Computed values

At the OFR2 level, Ta3WS7Se [Cm] shows a DOS near EF (about ±0.4 eV) of 0.504 states/eV per atom.

According to OFR2, a neutral O interstitial in Sc5Pd4Si6 [C2/m] (30-atom cell) has a DOS near EF (about ±0.4 eV) of 0.338 states/eV per atom.

According to LDA+SOC, CoPtO3 [Cmmm, orthorhombic] has a total magnetic moment per atom of 0.37 μB per atom.

At the DFT-LDA level, a neutral Pt vacancy in MgPtCu4 [F-43m] (24-atom cell) shows a DOS near EF (about ±0.4 eV) of 0.353 states/eV per atom.